First-principles data

Task: estimate the GGA-PBE result for SnPbSi [Cm].
Answer: electronic DOS in a window of about ±0.2 eV centered on the Fermi energy 0.127 states/eV per atom